DFT results

crystal & symmetry & theory & calculated widest gap near the Fermi level [eV] & calculated gap between filled and empty levels [eV] \\
\hline
CsLi2BiBr6 & R-3 & DD-r2SCANH & 5.555 & 5.555 \\